[DFT-PBEsol] ordered ZnSn0.5Si0.5O3 (P21/c, monoclinic), germanium replacing silicon, site fraction 1/4: unit-cell parameter a = 5.081 angstrom, b-axis lattice constant = 5.148 angstrom, c-axis lattice parameter = 9.005 angstrom, doped-site bond distance d_avg, averaged over the 6 nearest neighbours = 1.895 angstrom, atomic volume change ΔΩ/Ω_0 = 1.419 %
[DFT-PBEsol] MoRu (P-6m2, hexagonal), neutral ruthenium antisite on the molybdenum site, biaxially strained by +1.6% in the (0001) plane, cell of 36 atoms: average outward displacement of the defect's nearest neighbors = -0.021 angstrom, displacement d_max of the most displaced host atom = 0.025 angstrom